First-principles data

Calculations on a surface O atom (bonded to Si, and to Mn of the adsorbate; accepting an H bond from O; 0.4 Å below the adsorbate-free surface's top heavy atom) beside the adsorbed product of the step O-H* + Mn(EtCp)2 → O-Mn(EtCp)* + EtCpH on α-cristobalite SiO2(101) with 4.9 single silanols per nm² (coverage 0.61 per nm²) with HSE06 ΔSCF on r²SCAN+rVV10 geometries (remark: its lab check passed, but had no case like this; the product may have lower forms) yield an E_B(O 1s) (adsorbate-free surface E_vac = 0, calibrated to one experimental line) of 536.14 eV and an O 1s CLS relative to the substrate component of -1.81 eV.

Calculations on a surface O atom (bonded to 3 Hf, and to S of the adsorbate; 1.0 Å below the adsorbate-free surface's top heavy atom) beside intact adsorbed SO2 on hydroxylated monoclinic HfO2(-111) surface (2.3 terminal OH/nm², 2.3 bridging OH/nm²) (coverage 0.76 per nm²) with PBEsol ΔSCF on r²SCAN+rVV10 geometries (remark: its lab check passed, but had no case like this) yield an E_B(O 1s) (adsorbate-free surface E_vac = 0, calibrated to one experimental line) of 537.07 eV and an O 1s CLS relative to the substrate component of 1.73 eV.

With HSE06 ΔSCF on r²SCAN+rVV10 geometries, we obtain for a surface O atom (bonded to 2 H and Al; donating an H bond to O; 0.2 Å below the adsorbate-free surface's top heavy atom) beside intact adsorbed HfCl4 on hydroxyl-covered α-Al2O3(0001) bearing 5.1 bridging and 5.1 terminal OH per nm² (coverage 0.73 per nm²) (remark: its lab check passed, but had no case like this; a bond of the surface opens) an E_B(O 1s) (adsorbate-free surface E_vac = 0, calibrated to one experimental line) of 539.70 eV and an O 1s CLS relative to the substrate component of 3.21 eV.